First-principles data

brookite (titanium(IV) oxide) (under +5.4% shear between [010] and [001]) was studied in SevenNet-l3i5+D3(BJ) (machine-learned potential), where its strain energy equals 6.898 meV/atom and its shear stress σ$_s$ equals 3.772 GPa.

Within DFT-LDA, C$_2$MoReTe$_2$ [#10] is found to have a density of electronic states g(E) within roughly 0.2 eV on either side of the Fermi level of 0.475 states/eV per atom.